Simulation summary

r2SCAN+rVV10 gives the removal of one surface atom as AlBr3(g) on initially bare α-Al2O3(0001), after adsorbing 10.2 HBr per nm² (1.37 nm² cell) (remark: not checked against measurements; a rebuilt layer, which a real surface needn't reach; an upper bound) a ΔE_removal at the most favorable site found, with any ligands drawn from the surface of 1.28 eV. LAK on r2SCAN geometries predicts that an O atom (bonded to 3 Ga; 3.92 Å from the defect) at interstitial H (charge +1; as a hydroxyl; nearest metals Ga at 2.3 Å, Zn at 2.5 Å, Zn at 2.9 Å, In at 3.0 Å and In at 3.1 Å) in amorphous InGaZnO_x (In/Ga/Zn molar ratio 2/2/1) (remark: such values missed their lab check; a learned potential made the glass) has a ¹⁷O quadrupolar coupling constant C_Q of 4.61 MHz. r2SCAN-D4//ωB97X-D3(BJ) gives the H-loss channel forming HOPHO2⁻ in DEA to gaseous H3PO3 (parent molecule: phosphonic acid) (remark: not checked against measurements) a thermodynamic threshold (T = 0 K) of 0.62 eV. HSE06-D3//r2SCAN+rVV10 predicts that atomic H adsorbed on GaN(0001), with H on three in four of the top Ga atoms (coverage 0.95 per nm², reacted: H2 (with H from the surface, unbound)) (remark: not checked against measurements; the slab has an unscreened polarization field; other products may be lower) has a reactive adsorption energy relative to the gas-phase molecule (negative = exothermic) of -1.21 eV. DFT (PBEsol) predicts that the band of the O-H stretch of weakly hydrogen-bonded OH bonded to three Mg (3 modes per cell) at the reacting site after the step O-H* + HfCl4 → O-HfCl3* + HCl on hydroxylated MgO(111), with 13.1 bridging OH per nm² (cell covering 0.9 square nanometres) (remark: not checked against measurements; the product may have lower forms; rough, from few k-points) has an infrared intensity per cell, sum of the two in-plane polarizations of 840 km/mol. RPBE//r2SCAN+rVV10 gives the etch step (*Si)3SiBr + HBr(g) → (*Si)2SiBr2 + *SiH (HBr breaking the Si-Si back bond) on Si(111) covered by 1 ML Br (one per top Si atom) (simulation cell with a 1.15 nm² cross-section parallel to the surface) (remark: r2SCAN+rVV10 missed its lab check on barriers; a lower path may exist) an energy barrier from the adsorbed state of 4.60 eV, an energy of the transition state relative to the isolated reactants of 4.66 eV, a backward reaction barrier of 1.33 eV and a maximum energy climb along the reaction path, from any state to a later one of 4.66 eV. r2SCAN meta-GGA predicts that a free-standing (110) slab, 0.23 nm thick, of columbium [Im-3m] (1-atom-thick layer) (remark: this method missed its lab check on elements' work functions) has a Φ of 4.65 eV. harmonic transition-state theory on rev-vdW-DF2 predicts that the reaction Rh(cyclo[CH2CHCHCHCHCH])(EtCp)* → Rh(EtCp)* + cyclo[CH2CHCHCHCHCH]* on Rh(211) (remark: this method missed its lab check on barriers; a bond is so stretched that an adsorbate may be little more than its pieces) has a log10 of the rate constant of the forward reaction in s⁻¹ at 200 °C of 9.8, a log10 of the rate constant of the forward reaction in s⁻¹ at 300 °C of 10.3 and a log10 of the rate constant of the forward reaction in s⁻¹ at 400 °C of 10.7.